* N2O on Cp-precovered Ir(111) (1.9 Cp/nm²), in-plane cell area 1.61 nm²: rev-vdW-DF2 (remark: this method missed its lab check on clean surfaces; the layer rearranges into a lower form than its reference) E_ads (negative if bound) -0.84 eV
* NO* on CH2CHCH2-precovered Rh(111), 3.0 CH2CHCH2 nm⁻², in-plane cell area 1.01 nm²: rev-vdW-DF2 (remark: this method missed its lab check on clean surfaces) E_ads (negative if bound) -2.76 eV, coverage-induced change in adsorption energy from the clean surface (positive if weaker) -0.08 eV
* Ru(tmm)(CO)3 adsorbed on Ru(0001) precovered with 7.5 CO per nm², 1.59 nm² cell, tmm: trimethylenemethane: r2SCAN+rVV10//rev-vdW-DF2 (remark: the same calculation in rev-vdW-DF2 missed its lab check on clean surfaces) E_ads (negative if bound) -3.21 eV
* CH3CH(CH3)OH adsorbed on Mo(110) precovered with 10.7 CO per nm², 1.12 nm² cell: RPBE//rev-vdW-DF2 (remark: the same calculation in rev-vdW-DF2 missed its lab check on clean surfaces) E_ads (negative if bound) 0.12 eV
* acetylacetone (enol) adsorbed on Si(100)-(2×1), with one Br on each dimer atom, adsorbed without dissociation, 0.85/nm²: rev-vdW-DF2//r2SCAN+rVV10 (remark: not checked against measurements) adsorption energy E_ads (negative = exothermic) -0.42 eV
* CH3 adsorbed on Al/Ni-terminated NiAl(110) precovered with 1.2 iPr-dad per nm², 1.64 nm² cell, iPr-dad: 1,4-diisopropyl-1,4-diazabutadiene: rev-vdW-DF2 (remark: this method missed its lab check on clean surfaces) E_ads (negative if bound) -1.69 eV